Computed values

According to SevenNet-l3i5 (machine-learned potential), SrRhFeB2 (I-4m2) has a lowest Γ-point phonon frequency excluding acoustic modes (imaginary reported as negative) of 74.05 cm^-1.